Calculated properties

| formula | space group | method | net spin moment [Bohr magnetons per atom] |
|---|---|---|---|
| Fe7Co2 | P-3m1 | DFT (LDA) | 2.22 |